First-principles data

DFT-r2SCAN run on GeSiS4 (space group I-4, tetragonal) finished: density ρ = 2.731 g/cc, ⟨d_NN⟩ = 2.148 angstrom, a = 5.610 angstrom, unit-cell parameter c = 8.845 angstrom, mean S–neighbor distance (2 nearest neighbors) = 2.182 angstrom
DFT-PBEsol run on Mg7ZnS6SeTe (space group Cm) finished: density ρ = 2.783 g/cc, ⟨d_NN⟩ = 2.447 angstrom, a = 27.32 angstrom, b lattice parameter = 4.066 angstrom, unit-cell parameter c = 7.057 angstrom, angle β between the conventional lattice vectors a and c = 105.0 °
DFT-PBE run on CsKLiLaCl6 (space group I-4m2) finished: density ρ = 2.841 g/cc, ⟨d_NN⟩ = 2.859 angstrom, mean Cs–neighbor distance (12 nearest neighbors) = 3.800 angstrom, mean K–neighbor distance (12 nearest neighbors) = 3.800 angstrom
DFT-PBE run on NaLiMgMn3O8 (space group R3m, rhombohedral) finished: density ρ = 3.829 g/cc, ⟨d_NN⟩ = 1.937 angstrom, a = 5.848 angstrom, unit-cell parameter c = 15.24 angstrom, mean Li–neighbor distance (3 nearest neighbors) = 1.899 angstrom, mean Na–neighbor distance (3 nearest neighbors) = 2.121 angstrom
DFT-PBE run on Si5GeN8 (space group R-3m) finished: density ρ = 4.414 g/cc, ⟨d_NN⟩ = 1.828 angstrom, a = 5.563 angstrom, unit-cell parameter c = 13.69 angstrom, mean Si–neighbor distance (4 nearest neighbors) = 1.856 angstrom, mean Ge–neighbor distance (4 nearest neighbors) = 1.966 angstrom
DFT (LDA) run on HfSn2GeO8 (space group P-1, triclinic) finished: density ρ = 7.564 g/cc, ⟨d_NN⟩ = 1.954 angstrom, a = 4.685 angstrom, b lattice parameter = 5.581 angstrom, unit-cell parameter c = 5.588 angstrom, mean Sn–neighbor distance (6 nearest neighbors) = 2.055 angstrom
DFT-PBEsol run on BaSrGaVO6 (space group F-43m, cubic) finished: density ρ = 6.210 g/cc, ⟨d_NN⟩ = 2.075 angstrom, a = 7.788 angstrom, mean Ba–neighbor distance (12 nearest neighbors) = 2.754 angstrom, mean Sr–neighbor distance (12 nearest neighbors) = 2.754 angstrom
DFT-PBE run on ZrGeO4 (space group I41/a) finished: density ρ = 5.863 g/cc, ⟨d_NN⟩ = 1.855 angstrom, a = 4.913 angstrom, unit-cell parameter c = 10.70 angstrom, mean Zr–neighbor distance (8 nearest neighbors) = 2.224 angstrom [measured: a = 4.87, c = 10.57 Å (scheelite type)]
DFT-PBE run on Zr4H7O (space group P-43m) finished: density ρ = 5.605 g/cc, ⟨d_NN⟩ = 2.104 angstrom, a = 4.862 angstrom, mean H–neighbor distance (4 nearest neighbors) = 2.105 angstrom, mean O–neighbor distance (4 nearest neighbors) = 2.109 angstrom
DFT (LDA) run on Ca4Hf3SnO12 (space group P-1) finished: density ρ = 6.887 g/cc, ⟨d_NN⟩ = 2.102 angstrom, a = 5.468 angstrom, b lattice parameter = 5.658 angstrom, unit-cell parameter c = 7.844 angstrom, mean Sn–neighbor distance (6 nearest neighbors) = 2.057 angstrom
DFT-PBEsol run on Ag8S3O (space group F-43m, cubic) finished: density ρ = 5.824 g/cc, ⟨d_NN⟩ = 2.202 angstrom, a = 10.36 angstrom, mean O–neighbor distance (4 nearest neighbors) = 2.121 angstrom, mean S–neighbor distance (4 nearest neighbors) = 2.284 angstrom
DFT-r2SCAN run on BeZn2F6 (space group C222) finished: density ρ = 2.528 g/cc, ⟨d_NN⟩ = 1.702 angstrom, a = 5.800 angstrom, b lattice parameter = 9.324 angstrom, unit-cell parameter c = 6.165 angstrom, mean Be–neighbor distance (4 nearest neighbors) = 1.548 angstrom
DFT-PBEsol run on Ag6Al5InO12 (space group P-31m, trigonal) finished: density ρ = 6.549 g/cc, ⟨d_NN⟩ = 1.976 angstrom, a = 5.104 angstrom, unit-cell parameter c = 12.24 angstrom, mean In–neighbor distance (6 nearest neighbors) = 2.138 angstrom, mean Al–neighbor distance (6 nearest neighbors) = 1.932 angstrom
DFT-r2SCAN run on Sr4MgZnN4 (space group Cmmm, orthorhombic) finished: density ρ = 4.200 g/cc, ⟨d_NN⟩ = 2.168 angstrom, a = 5.443 angstrom, b lattice parameter = 13.25 angstrom, unit-cell parameter c = 5.439 angstrom, mean Zn–neighbor distance (2 nearest neighbors) = 1.841 angstrom
DFT-PBEsol run on Cu2AgTaSe4 (space group P-42m, tetragonal) finished: density ρ = 6.375 g/cc, ⟨d_NN⟩ = 2.444 angstrom, a = 5.635 angstrom, unit-cell parameter c = 6.004 angstrom, mean Cu–neighbor distance (4 nearest neighbors) = 2.414 angstrom, mean Ag–neighbor distance (4 nearest neighbors) = 2.618 angstrom
DFT-PBEsol run on Ag4Mg2Ge2Te7S (space group P1, triclinic) finished: density ρ = 5.429 g/cc, ⟨d_NN⟩ = 2.575 angstrom, a = 7.518 angstrom, b lattice parameter = 7.521 angstrom, unit-cell parameter c = 8.821 angstrom, mean S–neighbor distance (4 nearest neighbors) = 2.451 angstrom